Calculated properties

Calculations on WCl6 adsorbed on hydroxylated α-quartz SiO2(0001) with 9.7 geminal OH groups per nm² (adsorbed as the whole molecule, 0.70 per square nanometre) with r2SCAN+rVV10 (remark: this method missed its lab check) yield an Ead (negative values indicate attraction to the surface) of -0.44 eV.